## monoclinic Sr$_{3}$Ag$_{2}$PdZn$_{3}$Ga$_{3}$ (space group Cm)
DFT (r2SCAN) results
Pd–neighbour distance averaged over the 6 closest atoms: 2.636 Å
Ag–neighbour distance averaged over the 6 closest atoms: 2.693 Å

## orthorhombic SrZnPd$_{4}$ (space group Cmmm)
DFT (r2SCAN) results
Pd–neighbour distance averaged over the 6 closest atoms: 2.693 Å